Simulation summary

Al1 Pd12 Zr3 (P4/mmm, No. 123); r²SCAN; ⟨ε_2^inter⟩ (800–2500 nm) 19
Pt1 Ru1 Sc1 Zn1 (Pmmm, No. 47); r²SCAN; ⟨ε_2^inter⟩ (800–2500 nm) 27
Si2 Zn1 Zr2 (C2/m, No. 12); r²SCAN; ⟨ε_2^inter⟩ (800–2500 nm) 38
In6 Y1 Zr1 (P4/mmm, No. 123); r²SCAN; ⟨ε_2^inter⟩ (800–2500 nm) 34
La2SiAs (Cmcm); r2SCAN+rVV10; ⟨ε_2^inter⟩ (800–2500 nm) 14
Ag6 Au2 Ga1 (C2/m, No. 12); r²SCAN; ⟨ε_2^inter⟩ (800–2500 nm) 31
Al16 Ni3 Zr4 (P4/mmm, No. 123); r²SCAN; ⟨ε_2^inter⟩ (800–2500 nm) 39
Ag14 Bi1 In1 (P4/mmm, No. 123); r²SCAN; ⟨ε_2^inter⟩ (800–2500 nm) 41